DFT results

Rb6I3Br2Cl (C2/m) / r2SCAN shifted to the HSE06 gap+SOC / onset of direct absorption at 1 per μm 4.72 eV / calculated onset above band gap 0.15 eV / onset of direct absorption at 10 per μm 5.85 eV / direct absorption at 589 nm 0.00 per μm / efficiency of an ideal solar cell 0.5 μm thick by direct absorption 0.0 %
La6Ge2AsSe3 (C2/m) / r2SCAN+rVV10 / mean Bader basin volume (La) 23.6 Å³ / mean Bader basin volume (Ge) 36.2 Å³ / mean Bader basin volume (As) 35.3 Å³ / mean Bader basin volume (Se) 34.7 Å³
In3Ca7N2 (Cmmm) / r²SCAN / elastic constant (C44) 41.4 GPa / elastic constant (C55) 44.8 GPa / elastic constant (C66) 41.7 GPa
Al4RhEu2Ge2 (I4/mmm) / r²SCAN / volume 20.2 Å³ per atom
Cs3Au2Br11 (P21/c) / r2SCAN+rVV10 / nearest neighbours (Au–Br) 2.45 Å / nearest neighbours (Br–Br) 2.56 Å / nearest neighbours (Cs–Br) 3.57 Å
C12H16N6O10 (P-1) / HSE / calculated band gap 4.05 eV
ThPr2Cs2Te6 (C2/m) / HSE (remark: 4f levels left out) / calculated least direct gap 2.33 eV / calculated band gap with spin-orbit coupling 1.78 eV / calculated least direct gap with spin-orbit coupling 2.26 eV
Ac2PrCs3Se6 (C2/m) / r2SCAN+rVV10 / electron effective mass 0.52 electron masses
AlCuSc2 (Amm2) / r²SCAN / unscreened plasma energy of free electrons 3.57 eV / least unscreened plasma energy over polarisations 2.69 eV / lowest plasmon 13.62 eV / plasmonic quality −ε1/ε2 at 633 nm 0.44 / sunlight absorbed by an opaque piece 41 % / daylight through a 10 nm film 40 %
C8H4O6U (C2/c) / r2SCAN+rVV10 / distance to the next valence band 0.00 eV
ZnAu2Ba5 (I4/mcm) / r²SCAN / mean Bader basin volume (Ba) 36.5 Å³ / mean Bader basin volume (Au) 40.7 Å³ / mean Bader basin volume (Zn) 54.2 Å³
Ag2PtSc3 (P4/mmm) / r²SCAN / states at Fermi level with spin-orbit coupling 0.63 per eV per atom
Ag2SrTeSe4 (Imma) / r2SCAN+rVV10 / mean Bader basin volume (Ag) 19.9 Å³ / mean Bader basin volume (Sr) 18.3 Å³ / mean Bader basin volume (Te) 24.8 Å³ / mean Bader basin volume (Se) 28.5 Å³
CuHf4N2 (Cmcm) / r²SCAN / absorption of a small sphere in water (400 to 700 nm) 16 μm²/μm³ / absorption of a small sphere in water (700 to 1350 nm) 5.9 μm²/μm³
NbRb3F7 (Cm) / r²SCAN / other spins edge below the valence band top 4.98 eV / other spins edge above the conduction band bottom 0.58 eV
YbSi3 (I4/mmm) / r²SCAN / formation energy -0.31 eV per atom
PuAgLi2Br8 (P-1) / r2SCAN+U / band centre from the valence band top (filled shells, Br 4p) -2.03 eV
Al4Ni2ScY (Amm2) / r²SCAN / plasma frequency 3.88 eV / rms Fermi velocity 4.82 ×10⁵ m/s / resistivity times mean free path 17.2 ×10⁻¹⁶ Ω m² / lowest plasma frequency 2.86 eV / highest plasma frequency 4.75 eV / resistivity times mean free path along best axis 11.8 ×10⁻¹⁶ Ω m²
PdSrLi (P4/nmm) / r²SCAN / formation energy -0.42 eV per atom
La3Ge4 (Cmcm) / r²SCAN / states at the Fermi level per eV per atom of its element (La 5d) 0.58 / states at the Fermi level per eV per atom of its element (La 4f) 0.042 / states at the Fermi level per eV per atom of its element (Ge 4s) 0.024 / states at the Fermi level per eV per atom of its element (Ge 4p) 0.19
Zn7PtBa2 (P-4m2) / r²SCAN / permittivity at 633 nm (ε1) -10 / permittivity at 633 nm (ε2) 14
Zn2Cu2Ba3P4 (P-3m1) / r²SCAN / calculated band gap 0.00 eV
Al3AgTa2 (P63/mmc) / r²SCAN / colour CIELAB (L*) 78 / colour CIELAB (a*) -4 / colour CIELAB (b*) 4 / colour CIELAB (C*) 6
Yb3Ga8 (Immm) / r²SCAN / permittivity at 633 nm (ε1) 6.7 / permittivity at 633 nm (ε2) 22
In2LaSr (P4/mmm) / r²SCAN (remark: metallic, and in good metals electrons carry most of the heat) / bulk over shear modulus 1.91 / longitudinal sound speed 3.44 km/s / transverse sound speed 1.91 km/s / mean sound speed 2.13 km/s / Debye temperature 199 K / minimum lattice thermal conductivity 0.40 W/(m K)
KThO5As (C2/c) / r²SCAN / formation energy -2.58 eV per atom
TaNi6Zn (P-6m2) / r²SCAN / mean Bader charge (Ta) 1.29 e / mean Bader charge (Ni) -0.28 e / mean Bader charge (Zn) 0.41 e
Ni9Ta2Ge (P4/mmm) / r²SCAN / electrons per atom (filled shells, Ge 4p) 3.3 / band centre from the Fermi level (filled shells, Ge 4p) -4.87 eV
Ga2Pd8Te (C2/m) / r²SCAN / absorption of a small sphere in water (400 to 700 nm) 19 μm²/μm³ / absorption of a small sphere in water (700 to 1350 nm) 6.0 μm²/μm³
Cu2SrO2 (I41/amd) / r²SCAN / field gradient Vzz (Sr) -8.08 ×10²¹ V/m² / field gradient's asymmetry (Sr) 0.00 / quadrupole coupling size (Sr) 59.6 MHz / highest NQR line (Sr) 9.93 MHz / field gradient Vzz (Cu) -9.76 ×10²¹ V/m² / field gradient's asymmetry (Cu) 0.51
CuLaRaS3 (Cmcm) / r2SCAN+rVV10 / formation energy -1.96 eV per atom
CuY2Te4 (Fd-3m) / r2SCAN+rVV10 / volume 31.7 Å³ per atom